26.5Nb2O5·52.9TiO2·20.6Ta2O5 glass | r2SCAN+rVV10 (remark: a learned potential made the glass; this method failed its lab check; its conductivities tend to be low) | vibrational thermal conductivity at 100 K in the Allen–Feldman model: 0.399 W/m-K | vibrational thermal conductivity at 150 K in the Allen–Feldman model: 0.553 W/m-K | vibrational thermal conductivity at 200 K in the Allen–Feldman model: 0.663 W/m-K | vibrational thermal conductivity at 250 K in the Allen–Feldman model: 0.742 W/m-K | vibrational thermal conductivity at 400 K in the Allen–Feldman model: 0.876 W/m-K | vibrational thermal conductivity at 500 K in the Allen–Feldman model: 0.920 W/m-K
Si32C38H30 glass (density 2.002 g/cm³) | r2SCAN+rVV10 (remark: a learned potential made the glass; this method failed its lab check; its conductivities tend to be low) | vibrational thermal conductivity at 600 K in the Allen–Feldman model: 0.870 W/m-K
Si0.69Al0.31O0.738N0.738 glass | r2SCAN+rVV10 (remark: a learned potential made the glass; this method failed its lab check; its conductivities tend to be low) | vibrational thermal conductivity at 600 K in the Allen–Feldman model: 1.60 W/m-K
76ZrO2·17Ta2O5·7HfO2 glass | r2SCAN+rVV10 (remark: a learned potential made the glass; this method failed its lab check; its conductivities tend to be low) | vibrational thermal conductivity at 600 K in the Allen–Feldman model: 1.06 W/m-K
59.9ZrO2·13La2O3·13.6HfO2·13.6TiO2 glass | r2SCAN+rVV10 (remark: a learned potential made the glass; this method failed its lab check; its conductivities tend to be low) | vibrational thermal conductivity at 600 K in the Allen–Feldman model: 1.04 W/m-K
Si22C64H14 glass (density 2.324 g/cm³) | r2SCAN+rVV10 (remark: a learned potential made the glass; this method failed its lab check; its conductivities tend to be low) | vibrational thermal conductivity at 100 K in the Allen–Feldman model: 0.409 W/m-K | vibrational thermal conductivity at 150 K in the Allen–Feldman model: 0.635 W/m-K | vibrational thermal conductivity at 200 K in the Allen–Feldman model: 0.807 W/m-K | vibrational thermal conductivity at 250 K in the Allen–Feldman model: 0.935 W/m-K | vibrational thermal conductivity at 400 K in the Allen–Feldman model: 1.16 W/m-K | vibrational thermal conductivity at 500 K in the Allen–Feldman model: 1.24 W/m-K
As48Sb14Se38 glass | r2SCAN+rVV10 (remark: a learned potential made the glass; this method failed its lab check; its conductivities tend to be low) | vibrational thermal conductivity at 600 K in the Allen–Feldman model: 0.147 W/m-K
Si60N40 glass (density 2.742 g/cm³) | r2SCAN+rVV10 (remark: a learned potential made the glass; this method failed its lab check; its conductivities tend to be low) | vibrational thermal conductivity at 100 K in the Allen–Feldman model: 0.479 W/m-K | vibrational thermal conductivity at 150 K in the Allen–Feldman model: 0.720 W/m-K | vibrational thermal conductivity at 200 K in the Allen–Feldman model: 0.882 W/m-K | vibrational thermal conductivity at 250 K in the Allen–Feldman model: 0.990 W/m-K | vibrational thermal conductivity at 400 K in the Allen–Feldman model: 1.16 W/m-K | vibrational thermal conductivity at 500 K in the Allen–Feldman model: 1.21 W/m-K
Si0.81Ca0.19O0.943N0.578 glass | r2SCAN+rVV10 (remark: a learned potential made the glass; the cells have voids; this method failed its lab check; its conductivities tend to be low) | vibrational thermal conductivity at 600 K in the Allen–Feldman model: 1.18 W/m-K
amorphous Al62Y21Hf17 oxide | r2SCAN+rVV10 (remark: a learned potential made the glass; this method failed its lab check; its conductivities tend to be low) | vibrational thermal conductivity at 600 K in the Allen–Feldman model: 1.21 W/m-K
43.9Ta2O5·56.1GeO2 glass | r2SCAN+rVV10 (remark: a learned potential made the glass; this method failed its lab check; its conductivities tend to be low) | vibrational thermal conductivity at 600 K in the Allen–Feldman model: 0.703 W/m-K
63.8HfO2·29.8ZrO2·6.4Al2O3 glass | r2SCAN+rVV10 (remark: a learned potential made the glass; this method failed its lab check; its conductivities tend to be low) | vibrational thermal conductivity at 100 K in the Allen–Feldman model: 0.417 W/m-K | vibrational thermal conductivity at 150 K in the Allen–Feldman model: 0.594 W/m-K | vibrational thermal conductivity at 200 K in the Allen–Feldman model: 0.730 W/m-K | vibrational thermal conductivity at 250 K in the Allen–Feldman model: 0.828 W/m-K | vibrational thermal conductivity at 400 K in the Allen–Feldman model: 0.989 W/m-K | vibrational thermal conductivity at 500 K in the Allen–Feldman model: 1.04 W/m-K
amorphous Zn53Ga38Hf9 oxide | r2SCAN+rVV10 (remark: a learned potential made the glass; this method failed its lab check; its conductivities tend to be low) | vibrational thermal conductivity at 600 K in the Allen–Feldman model: 0.885 W/m-K
66SnO2·18WO3·16GeO2 glass | r2SCAN+rVV10 (remark: a learned potential made the glass; this method failed its lab check; its conductivities tend to be low) | vibrational thermal conductivity at 600 K in the Allen–Feldman model: 0.688 W/m-K
amorphous Si74Mg18La8 oxynitride with 27% N | r2SCAN+rVV10 (remark: a learned potential made the glass; this method failed its lab check; its conductivities tend to be low) | vibrational thermal conductivity at 600 K in the Allen–Feldman model: 1.17 W/m-K
36.1Nb2O5·36.7BaO·27.2SiO2 glass | r2SCAN+rVV10 (remark: a learned potential made the glass; this method failed its lab check; its conductivities tend to be low) | vibrational thermal conductivity at 600 K in the Allen–Feldman model: 0.653 W/m-K